Q: What does DFT-r2SCAN give for CaLaCuZn in F-43m?
A: The imaginary part of the interband dielectric function at 0.5 eV is 64, the imaginary part of the interband dielectric function at 0.75 eV is 31, the imaginary part of the interband dielectric function at 1 eV is 22, the imaginary part of the interband dielectric function at 1.25 eV is 16, the imaginary part of the interband dielectric function at 1.5 eV is 14 and the imaginary part of the interband dielectric function at 2 eV is 12.

Q: What does DFT-r2SCAN give for YPt<sub>2</sub>B<sub>2</sub>C (yttrium platinum borocarbide) in I4/mmm, #139?
A: The V<sub>zz</sub> at the Y nucleus is 1.05 ×10²¹ V/m², the asymmetry parameter η of the Y EFG tensor is 0.00, the V<sub>zz</sub> at the B nucleus is -1.82 ×10²¹ V/m², the asymmetry parameter η of the B EFG tensor is 0.00, the B quadrupolar coupling constant C<sub>Q</sub> (absolute value) is 1.79 MHz and the max. NQR freq. (B) is 0.895 MHz.